Simulation summary

Q: What does PET-OMat-S (machine-learned potential) give for Pb₂Sn₂S₃Se in Pm, #6?
A: The incompressibility is 36 GPa.

Task: estimate the PET-MAD-S 1.6 (machine-learned potential) result for HfVAl₂ in I4/mmm, #139.
Answer: incompressibility 127 GPa

Q: What does GGA-PBEsol give for TaRhPt2 in P4/mmm?
A: The incompressibility is 295 GPa.

Q: What does GGA-PBEsol give for Ca₂AgPtIn₄ in Amm2, #38?
A: The incompressibility is 67 GPa.